Simulation summary

* low-density a-InGaZnO$_4$ (ρ = 5.53 g/cm³), O atom (bonded to 1 In and 2 Ga at 1.86 to 2.06 Å), pristine structure from quench run 3: HSE06 on r2SCAN geometries (remark: such values missed their lab check; a learned potential made the glass) C_Q(¹⁷O) 4.54 MHz